Formula, Space group, System, Theory, Calculated electronic band gap [eV]
Ag₇In₅, Imm2, under uniaxial strain of +0.8% in the [100] direction, revTPSS, 0.0
NaHgP, P6₃mc, -, r2SCAN, 0.0
Ga₃PAs₂, P6₃mc, -0.8% isotropic strain within the (10-10) plane, HSE06@PBE, 1.5
Sr₃AsSb, Pm-3m, -, PBEsol+D3(BJ), 0.2